Computed values

With PBE, we obtain for Pt6ZnSn (P4/mmm) (+2.4% uniaxial strain along [001]) a mean transverse strain ε_trans of -0.837 %. Calculations on IrPd3 (P-6m2) with SevenNet-l3i5 (machine-learned potential) (remark: without LO-TO splitting) yield a highest Γ-point phonon frequency of 204 1/cm. With r²SCAN, we obtain for NaFeO2 (sodium ferrite) (C2/m) a theoretical energy gap of 1.1 eV. Calculations on Hf4Al2CN (P-3m1) with PET-OMat-S (machine-learned potential) yield a lowest ω_opt(Γ) (< 0 if imaginary) of 51.07 1/cm.